compound & space group & system & functional & remark & result \\
\hline
Hf2SeS & P-3m1 & - & DFT-PBEsol & - & heat of formation -1.37 eV per atom \\
Sn$_{2}$WZrS$_{8}$ & C2/m, No. 12 & - & DFT-PBEsol & - & V/N 22.6 Å3/atom \\
Mo6MnFeAl4C4 & Cm & - & DFT-HSE06 & - & net spin moment 0.19 μB/atom \\
Cu$_{2}$Ni$_{3}$Ag & P$\bar{3}$m1, No. 164 & - & PET-OMat-S (machine-learned potential) & - & K$_{0}$ 156 GPa \\
Al$_{2}$Ga$_{2}$PAs$_{3}$ & P3m1, No. 156 & - & PBEsol+D3(BJ) & doubtful: it includes the strain energy of another functional's geometry & heat of formation -0.34 eV per atom \\
NiAl2 & Fm-3m & - & DFT-PBEsol & without LO-TO splitting & top zone-centre optical mode 318 cm-1 \\
AlHfGe & Cmcm, No. 63 & (001) in-plane biaxial strain of +1.5%, no out-of-plane cell relaxation & DFT-PBEsol & - & electronic DOS in a window of about ±0.2 eV centered on the Fermi energy 0.431 states/eV per atom; elastic strain energy 5.536 meV/atom; half-trace of the in-plane stress tensor (compression negative) 3.486 GPa \\
Cd$_{2}$Zn$_{2}$S$_{2}$SeTe & Amm2, No. 38 & - & PET-OMat-S (machine-learned potential) & - & lowest zone-center optical phonon frequency (negative if imaginary) 40.95 cm-1 \\